LiCa4Al3N6 [No. 5] by DFT (r2SCAN) => formation enthalpy -1.14 eV/atom
B1 strontium sulfide by HSE06+D3 => formation enthalpy -2.48 eV/atom [observed: formation enthalpy = -473 kJ/mol (298 K)]
C2H4O2N2 [No. 2] by r2SCAN+D4 => formation enthalpy -0.63 eV/atom
NaSrAu2P2 [No. 164] by DFT (PBEsol) => formation enthalpy -0.65 eV/atom
calcium hydride bromide (CaHBr) [No. 166] by r2SCAN+rVV10 => formation enthalpy -1.45 eV/atom
BiGaSe3 [No. 8] by r2SCAN+rVV10 => formation enthalpy -0.54 eV/atom
LiBiSe2 [No. 166] by DFT (r2SCAN) => formation enthalpy -0.82 eV/atom
Cs2BaF4 [No. 65] by DFT (r2SCAN) => formation enthalpy -3.34 eV/atom
ZrTeI [No. 59] by vdW-DF3-opt2 => formation enthalpy -0.93 eV/atom
Pb2ZnTe3 [No. 160] by DFT (r2SCAN) => formation enthalpy -0.49 eV/atom
AsPS3 [C2] by r2SCAN+D4 => formation enthalpy -0.17 eV/atom
Zr4TiNb5Al2 [No. 6] by DFT (r2SCAN) => formation enthalpy -0.16 eV/atom